Simulation summary

crystal & symmetry & method & calculated band gap [eV] \\
\hline
CeFeC2 & Cc & HISS & 0.6 \\